DFT results

r²SCAN gives AlN (F-43m) a lightest principal electron mass of 0.38 m_0, an electron effective mass in the heaviest direction of 0.38 m_0, an electron DOS mass of 0.80 m_0, a vertical energy gap from the conduction band edge to the next band up of 5.00 eV, a smallest splitting between the lowest and next conduction bands near the conduction band minimum of 5.00 eV and a mh* along the lightest direction of 1.38 m_0.